First-principles data

wurtzite AlN with Hf on 18.8% of the cation sites and compensating vacancies on 6.25% of the cation sites, stress-free, one quasi-random Al36Hf9N48 cell; HSE06 (remark: this method missed its lab check); calculated energy gap (counting any defect levels) 3.75 eV
SiO2 on the polar faces of 4H-SiC (model 2), Si atom (bonded to 1 F at 1.59 Å and 3 C at 1.86 to 1.87 Å; bonded to the added F; 0.8 Å into the 4H-SiC from the interface at the Si face (0001) of 4H-SiC) at a Si dangling bond (backed by three C) with added F (charge 0; 0.1 Å into the 4H-SiC from the interface at the Si face (0001) of 4H-SiC) in a stack; r2SCAN ΔSCF on HSE06 geometries (remark: atoms' shifts narrowly missed their lab check; one small model of the interface; the frozen core made Si's shifts 12% too large in test molecules); ΔBE(Si 2p) vs. the interior average of defect-free 4H-SiC 0.73 eV